{"compound": "InGa3Se2S2", "space_group": "P3m1", "system": "neutral interstitial Li, relative to the pure elements, supercell of 32 atoms", "method": "MACE-MPA-0 (machine-learned potential)", "remark": "doubtful: it includes the strain energy of another functional's geometry", "E_f [eV]": -1.19}
{"compound": "Sn3S2Se4", "space_group": "R3", "system": "freestanding sheet, 1 ML", "method": "r2SCAN+rVV10", "theoretical VBM–CBM gap [eV]": 1.28}